With r2SCAN+rVV10, we obtain for a surface Pt atom (bonded to H and 9 Pt; level with the adsorbate-free surface's top heavy atom; one of 3 alike) beside the adsorbed product of the step Pt(MeCp)Me3 → C9H15Pt* + H* (Pt(MeCp)Me3 dissociates at a C-H bond of the ring's methyl) on clean Pt(111) surface (coverage 0.94 per nm²) (remark: the program warned about the relaxation's electronic state; the product may have lower forms) a d_Pt-H of 1.86 angstrom, a d$_{min}$(Pt–Pt) of 2.74 angstrom and a length of the longest platinum–platinum bond of 2.86 angstrom.